Calculations on the band of the O-H stretch of weakly hydrogen-bonded OH bonded to Si and Zr (one mode per cell) at the reacting site after the step Zr-O-H* + HfCl4 → Zr-O-HfCl3* + HCl (earlier: ZrCl4 binds at O-H and loses Cl as HCl, then H2O replaces the grafted group's Cl with OH, releasing HCl (three times)) on (101) surface of α-cristobalite SiO2 with 4.9 Q³ silanols/nm² (1.6 nm² cell) with r2SCAN+rVV10 (remark: such values missed their lab check in r2SCAN+rVV10; the product may have lower forms) yield an ω_harm of 3562 cm⁻¹ and a harmonic wavenumber after deuteration (H → D) of 2594 cm⁻¹. With rev-vdW-DF2, we obtain for the band of the antisymmetric N-C stretch of CH3 bonded to N (mixed with the rock of CH3 bonded to N; the higher in wavenumber of 2 such; 3 modes per cell) at the reacting site after the step Hf(NMe2)4 → Hf(NMe2)3* + NMe2* on clean Ir(111) (1.0 nm² cell) (remark: such values missed their lab check in r2SCAN+rVV10; the product may have lower forms) an intensity-weighted band centre (harmonic) of 1142 cm⁻¹.